antipolar Pbca Hf$_{0.5}$Zr$_{0.5}$O$_{2}$ co-doped with 6.25% La and 6.25% Y on the cation sublattice and charge-compensated by 3.12% vacancies on the O sublattice, stress-free, one quasi-random Hf14Zr14La2Y2O62 cell by r2SCAN meta-GGA (remark: not checked against measurements) → total energy relative to the ferroelectric orthorhombic phase (Pca21) 0.1 meV per formula unit
interstitial hydrogen in amorphous indium gallium oxide (In:Ga = 2:1) by r2SCAN meta-GGA (remark: a learned potential made the glass; not checked against measurements; the RPA puts such levels lower in energy; some of its traps are shallow in r2SCAN, and may ionise in a larger cell) → σ[ε(+1/-1)] over samples, each charge at its lowest-energy site 0.12 eV
crystalline SiGe (F-43m) containing 6.25 Bi_Ge impurities per hundred Ge sites (1.5×10²¹ cm⁻³), ordered alloy, periodic array of neutral dopants, at the undoped r2SCAN lattice, no spin-orbit coupling by HSE06 on r2SCAN geometries (remark: not checked against measurements) → L-valley energy relative to the conduction band minimum in the undoped host 0.426 eV, doping-induced shift of the L valley relative to the conduction band edge 0.072 eV
AlCu (#12), Ni replacing Cu (Ni$_\text{Cu}$), the 2a Cu site, cell with β = 125° by PBEsol + defect scattering theory (remark: not checked against measurements) → Δρ$_{0}$,avg/c in the dilute limit 0.941 μΩ cm per at.%
amorphous InGaZnO$_{4}$ with one O atom replaced by F, charge -1, as a fluoride ion, with two electrons trapped near it, with F bonded to Zn at 2.13 Å, Zn at 2.16 Å, In at 2.17 Å by r2SCAN meta-GGA (remark: a learned potential made the glass; in a larger cell the conduction band may take its electrons) → ω$_{max}$ of the defect (harmonic, host fixed) 388 cm⁻¹, atoms-in-molecules (AIM) charge on that fluorine atom -0.81 e
the gas-phase dissociation EtOH⁺ → C2H5⁺ + OH, parent molecule: ethanol by ωB97M-V//ωB97X-D3(BJ) (remark: not checked against measurements) → fragmentation energy at 0 K 1.78 eV
first intermediate along the Si–N bond-breaking pathway for Si(NHSiH$_{3}$)F$_{2}$-NHSiH$_{3}$ (SiN_x cluster model) + HF in water, 3 further explicit waters, etchant at 1 mol/L, associative path; at this point: adduct by B3LYP-D4/C-PCM → r(Si–N_leaving) 1.766 angstrom
aqueous conversion of [FeF3(H2O)3]⁻ (octahedral, quintet) to [FeF3(H2O)]⁻ (tetrahedral, quintet), balanced by liquid water by ωB97M-V/SMD//B3LYP-D4 with 12 explicit outer waters and a learned potential's vibrations (remark: not checked against measurements; unsure by about 10 kJ/mol) → ΔG°(25 °C) 38.0 kJ/mol
In-Ga-Zn oxide (amorphous, 1:3:2 metal atomic ratio), O atom (bonded to 2 In, 1 Ga and 1 Zn at 1.85 to 2.47 Å), defect-free, quenched sample 3 by r2SCAN with semicore states (remark: such values missed their lab check; a learned potential made the glass) → ¹⁷O QCC (C_Q) 4.71 MHz
reaction H$_{2}$O* + Br* → HBr* + OH* on Mo(110) precovered with 6.2 Br per nm², 1.12 nm² cell by RPBE//rev-vdW-DF2 (remark: the barrier may be too high, as the path starts above the reactants' lowest state; the saddle is mainly another motion than the bond's breaking) → ΔE‡ from the separately adsorbed reactants 1.66 eV, activation barrier for the back reaction starting from separately adsorbed products 0.53 eV, change in apparent activation energy relative to the clean surface, both measured from the gas phase 0.80 eV
benzaldehyde adsorbed on hydroxylated monoclinic HfO2(-111), with 2.3 terminal OH and 2.3 bridging OH per nm², coverage 0.76 per nm², intact by HSE06-D3//r2SCAN+rVV10 (remark: not checked against measurements) → ΔE$_{ads}$ (negative means binding) -1.48 eV
clean Sb-terminated Si(001)-(2×1), reaction S (adatom) + Sb (top layer) → S (top layer) + Sb (adatom) (incorporation of an adatom), 2.36 nm² cell by rev-vdW-DF2//r2SCAN+rVV10 (remark: not checked against measurements) → E$_{inc}$ (negative = favorable) 0.12 eV
gaseous GeCl4(PMe3), name: tetrachloro(trimethylphosphine)germanium by ωB97X-D3(BJ) → Hirshfeld charge on Ge 0.34 e, lowest Cl Hirshfeld atomic charge -0.21 e, most positive Cl net atomic charge by Hirshfeld partitioning -0.17 e, Hirshfeld charge on the trimethylphosphine ligand 0.38 e
amorphous phase of Al$_{2}$SiO$_{5}$, reaction Al-O + H2O → Al-OH + H-O of one molecule with one Al-O bond, mean over 3 typical bonds by PBE0-D3(BJ) on r2SCAN+rVV10 geometries (remark: the same calculation in r2SCAN+rVV10 missed its lab check on reaction energies; a learned potential made the glass; the search is unsure in glasses with a metal; at some sites the attacked bond doesn't fully break) → energy of reaction from the separated gas molecule and glass, negative when energetically favored 0.54 eV
an isolated pair of neutral Cs and Re atoms, lowest electronic state found, relative to the separate atoms by scalar-relativistic ωB97M-V (remark: not checked against measurements) → interaction potential at an internuclear distance of 0.4 Å 8701.9 eV, interaction potential at an internuclear distance of 0.45 Å 6032.2 eV, interaction potential at an internuclear distance of 0.5 Å 4332.8 eV, interaction potential at an internuclear distance of 0.6 Å 2401.1 eV, interaction potential at an internuclear distance of 0.7 Å 1385.9 eV, interaction potential at an internuclear distance of 0.8 Å 824.3 eV
otherwise hydrogen-terminated Si(001) 2x1 surface, reaction SiCl3* + H* → SiCl2* + HCl(g) (elimination from an adsorbed fragment; the group's Cl leaves with the other site's H) at neighbouring atoms of two dimers in one row (Si-SiCl3 and Si-H), 2.36 nm² cell by rev-vdW-DF2//r2SCAN+rVV10 (remark: not checked against measurements; the path's product lies well above the lowest) → reaction energy with products at infinite separation 3.33 eV, ΔE(ads. products), pre-desorption reaction energy 3.09 eV, energy needed to release the adsorbed product into the gas phase 0.25 eV
TiO$_{2}$ (brookite, 6 Ge in place of Ti per 8 f.u. cell), one quasi-random cell, stress-free by DFT-LDA (remark: the same calculation in r2SCAN+rVV10 missed its lab check; these methods wrongly put other TiO2 phases below rutile; the brookite cell's phonons weren't tested) → energy relative to rutile 104.8 meV per formula unit
Ta2C (P-3m1), Al on C's site, rich limits set by the pure elements or spontaneous vacancies, ignoring other compounds by PBEsol on r2SCAN geometries (remark: not checked against measurements) → E$_{sol}$(Al), Ta-rich, μ_Al = E$_{bulk}$(Al) 4.58 eV, E$_{sol}$(Al), C-rich, μ_Al = E$_{bulk}$(Al) 6.58 eV
amorphous SiO$_{2}$ surface bearing 4.1 OH groups per nm², reaction [C2F3O2]* + Ru(EtCp)2 → EtCp* + [C2F3O2]Ru(EtCp) (Ru(EtCp)2 = bis(ethylcyclopentadienyl)ruthenium) at a full inhibitor layer of CF3COOH (bound by CF3COOH + OH* → C2O2F3* + H2O; 3.4 per nm²), 1.45 nm² cell, gas at 10 Pa by transition-state theory on ωB97M-V//r2SCAN+rVV10 (remark: not checked against measurements; crowded by its periodic images; from a constrained structure, not a true saddle; one patch of a glass that a learned potential made; the slab has a lower form; with estimated vibrations) → Arrhenius activation energy of the surface reaction starting from the adsorbed state at 250 °C 3.57 eV, log k (base 10, k in s⁻¹) for the surface reaction from the adsorbed state at 250 °C -23.3
Al(CH3CH(CH2)CH3)2(CH3O) adsorbed on Al-terminated Al3Ta(110) by detailed balance with unit sticking on r2SCAN+rVV10//rev-vdW-DF2 (remark: the same calculation in rev-vdW-DF2 missed its lab check on binding energies; a bond is so stretched that an adsorbate may be little more than its pieces; some starts fell apart, so it may be short-lived) → log10 of the thermal desorption rate constant k$_{des}$ in s⁻¹ at 200 °C -7.4, log10 of the thermal desorption rate constant k$_{des}$ in s⁻¹ at 300 °C -2.8, log10 of the thermal desorption rate constant k$_{des}$ in s⁻¹ at 400 °C 0.4
gas-phase dissociation Al(tBu)2⁺ → Al(tBu) + tBu⁺ by ωB97M-V//ωB97X-D3(BJ) (remark: not checked against measurements) → fragmentation energy at 0 K 2.11 eV
the product complex of the gas-phase ligand exchange MoO2Cl2 + AlH3 → MoH(O)2Cl + AlH2Cl, singlet by ωB97X-D3(BJ) → r(Al–Cl) for the bond made in the reaction 2.34 angstrom, MBO(Al–Cl) for the bond formed during the reaction 0.52
clean Si(001)-(2×1), reaction SiH3Cl(g) → SiH2Cl* + H* (dissociative adsorption) at the two atoms of one dimer (bare Ge and bare Ge), 2.36 nm² cell by transition-state theory on RPBE//r2SCAN+rVV10 (remark: r2SCAN+rVV10 missed its lab check on barriers) → log10 of the reaction rate per free site in s⁻¹ from the gas at 1 Torr and 400 °C -3.2, log10 of the reaction rate per free site in s⁻¹ from the gas at 1 Torr and 600 °C -2.0, log10 of the reaction rate per free site in s⁻¹ from the gas at 1 Torr and 800 °C -1.2, log10 of the reaction rate per free site in s⁻¹ from the gas at 1 Torr and 1000 °C -0.6
asymmetric Σ11 (77-1)/(-5-57) [1-10] tilt grain boundary in face-centered cubic silver by r2SCAN meta-GGA (remark: not checked against measurements) → bulk work of separation W$_{sep}$ for the same planes as the GB 2.06 J/m2
free-standing 2H-MoS$_{2}$ monolayer with an adsorbed W atom by HSE06 hybrid DFT (remark: the same atoms are lower as another defect; such values missed their lab check) → E(0/-) - E$_{VBM}$ 1.98 eV, E$_{CBM}$ - E(0/-) 0.24 eV, absolute (0/-1) transition level (vacuum level = 0) -4.39 eV
[Zn(C$_{2}$H$_{3}$N$_{3}$)$_{2}$(H$_{2}$O)$_{4}$]²⁺(aq), octahedral, singlet, ligand bound by 2 ring N, protonated at ring N ×2; ligand, in any protonation state: 1,2,4-triazole by ωB97M-V/SMD//B3LYP-D4 with no outer waters → intrinsic atomic orbital partial charge on zinc 1.55 e, mean intrinsic atomic orbital charge per 1,2,4-triazole ligand 0.15 e, average IAO charge per water ligand 0.04 e, IAO partial charge of the most positively charged hydrogen atom 0.432 e
an isolated pair of neutral Ga and I atoms, lowest electronic state found, relative to the separate atoms by scalar-relativistic LDA (remark: not checked against measurements) → interaction potential at an internuclear distance of 2.2 Å -3.665 eV
gaseous [CoBr2]2 by PBE0-D3(BJ) (remark: a ground state's spin is unsure) → energy of the septet relative to the singlet 3.6 kJ/mol
reaction Ni(PF3)4* → Ni(PF3)3* + PF3* on Al/Ni-terminated NiAl(110) precovered with 4.9 Al(CH3) per nm², 1.64 nm² cell by r2SCAN+rVV10//rev-vdW-DF2 (remark: the same calculation in rev-vdW-DF2 missed its lab check on clean surfaces' barriers; any barrier to entering the layer is left out; only an estimate, as no saddle converged) → E$_{a}$,app (from the gas-phase reactant) -0.07 eV
β-silicon nitride (#176), H–P defect pair (H$_\text{i}$–P$_\text{Si}$), charge -1, spin 1/2, about C1 symmetry, nucleus: N with 3 Si at 1.72 to 1.74 Å, 3.0 Å from the atom with the most spin by DD-PBE0 on HSE06 geometries (remark: this charge is never the stable one) → a$_{iso}$(¹⁴N) 4.63 MHz, ¹⁴N dipolar HFCC A$_{dip}$ (A∥ = A$_{iso}$ + 2A_dip) 1.91 MHz, ¹⁴N nuclear quadrupole coupling constant -2.45 MHz, spin density integrated over the atom's Voronoi cell 0.044 electrons
CCCC* dissociation into CCC* and C* on the Si-terminated IrSi(011) surface (lattice parameters b < a < c) by harmonic transition-state theory on RPBE//rev-vdW-DF2 (remark: the barrier may be too low, as DFT didn't follow the whole path) → decadic logarithm of the forward rate coefficient in s⁻¹ at 200 °C -6.6, decadic logarithm of the forward rate coefficient in s⁻¹ at 300 °C -3.3, decadic logarithm of the forward rate coefficient in s⁻¹ at 400 °C -1.0, log10 of the reverse rate constant in s⁻¹ at 300 °C, per site at unit coverages 7.0
CaF2 (Fm-3m), vacancy of F, charge -1, atom: F with 4 Ca at 2.30 to 2.39 Å, 2.8 Å from the defect by PBEsol ΔSCF on r2SCAN geometries (remark: such values missed their lab check, which had only other elements; less sure, as charge may have moved towards the hole) → F 1s binding energy shift with respect to the pristine bulk -0.94 eV